DFT results

NiIrSn2 in Pmma
functional: r2SCAN
electronic density of states at the Fermi level N(EF): 0.48 per eV per atom

Rb2BaCaBr6 in #14
functional: r2SCAN+rVV10
distance to the convex hull: 43 meV atom⁻¹
cohesive energy per atom: 3.73 eV atom⁻¹
mass density: 3.65 g/cm3

Zr2PdZn in #123
functional: r2SCAN
minimum Zr–Zn interatomic distance: 2.88 Å
minimum Zr–Pd interatomic distance: 2.89 Å

BaMg2NiIn in #123
functional: r2SCAN
magnetization: 0.081 T
spin polarization at EF: 18 %

Y2CoGa4Ge2 in #139
functional: r2SCAN
remark: metallic, and in good metals electrons carry most of the heat
K/μ: 1.58
vl: 5.07 km/s
shear sound velocity: 2.97 km/s
mean sound speed: 3.29 km/s
Debye temp.: 371 K
minimum lattice thermal conductivity κ_min: 0.88 W m-1 K-1

BaCuAs2 in #63
functional: r2SCAN
real part of the dielectric constant at a wavelength of 633 nm: 3.1
imaginary part of the dielectric constant at a wavelength of 633 nm: 7.9

CaRh3Ga2 in P6/mmm
functional: r2SCAN
G: 66.5 GPa
Young's modulus E: 172 GPa
Poisson ratio: 0.30
mass density: 7.91 g/cm3
bulk modulus B: 138 GPa
elastic anisotropy (universal index): 0.17

Sc2ZnIn2 in #38
functional: r2SCAN
average interband dielectric loss factor ε″ over the 800–2500 nm band: 26

Ag2AuGeTe4 in I-42m
functional: r2SCAN+rVV10
DOS at the Fermi level (SOC included): 0.47 per eV per atom

Cr4GeC2As in #187
functional: r2SCAN
V/N: 12 Å3/atom

VCr2Ga in #40
functional: r2SCAN
single-crystal elastic constant C11: 224 GPa
single-crystal elastic constant C12: 49.2 GPa
single-crystal elastic constant C13: 42.0 GPa
single-crystal elastic constant C22: 208 GPa
single-crystal elastic constant C23: 50.1 GPa
single-crystal elastic constant C33: 219 GPa

Sc2AuZn in #59
functional: r2SCAN
free-carrier plasma frequency: 3.55 eV
r.m.s. Fermi speed: 5.57 ×10⁵ m/s
product of resistivity and mean free path: 22.4 ×10⁻¹⁶ Ω m²
ωp,min: 1.83 eV
ħω_p (max): 5.10 eV
product of bulk resistivity and mean free path (ρ0λ) along the optimal axis: 11.6 ×10⁻¹⁶ Ω m²

CsAgOsBr6 in #149
functional: r2SCAN+rVV10 shifted to the HSE06 gap
refractive index in the long-wavelength limit: 2.22
electronic contribution to the dielectric constant: 4.92
refractive index n (λ = 589 nm): 1.66
zero-frequency electronic birefringence Δn(0): 0.399
optical birefringence at 589 nm: 0.435
optical absorption edge at 1 μm⁻¹ (direct transitions only): 1.30 eV

CrV2O4 in #88
functional: r2SCAN+U
⟨q_Bader⟩(Cr): 1.51 e
⟨q_Bader⟩(V): 1.90 e
⟨q_Bader⟩(O): -1.33 e

Y2CuAuGe2 in P3m1
functional: r2SCAN
ε″ (interband, 3 eV): 11
ε″ (interband, 5 eV): 9.6

Fe2VGe in #225
functional: r2SCAN
reflectance dip wavelength: 660 nm
R_min at the reflectivity dip: 54 %

ScMg3Rh4 in R-3m
functional: r2SCAN
Sc 3d electron count per atom (filled states): 1.8
DOS-weighted average of E − EF over occupied Sc 3d states: -2.32 eV
Rh 4d electron count per atom (filled states): 8.7
DOS-weighted average of E − EF over occupied Rh 4d states: -1.99 eV

AgCuI2 in #31
functional: r2SCAN+rVV10
⟨q_Bader⟩(Ag): 0.32 e
⟨q_Bader⟩(Cu): 0.38 e
⟨q_Bader⟩(I): -0.35 e

Mn(HSO4)2·H2O in #14
functional: r2SCAN+U+rVV10
highest spin moment in any atom-centred sphere: 4.28 μB
energy difference E_non-AM − EAM between the most stable non-altermagnetic and altermagnetic orders: -0.2 meV per magnetic atom

Ba2PtAuN in #123
functional: HSE06
calculated energy gap including spin-orbit interaction: 0.00 eV

Rb2Y2ZrSe6 in C2/m
functional: r2SCAN+rVV10
distance to the convex hull: 2 meV atom⁻¹
cohesive energy per atom: 4.87 eV atom⁻¹
mass density: 4.42 g/cm3

SrPd2AuGe in #129
functional: r2SCAN
⟨q_Bader⟩(Sr): 1.45 e
⟨q_Bader⟩(Pd): -0.38 e
⟨q_Bader⟩(Au): -0.75 e
⟨q_Bader⟩(Ge): 0.06 e

Sc6ON2 in #12
functional: r2SCAN
minimum Sc–N interatomic distance: 2.20 Å
minimum Sc–O interatomic distance: 2.23 Å

CuZn2SbSe4 in #121
functional: r2SCAN+rVV10
CBM effective mass: 0.69 m_e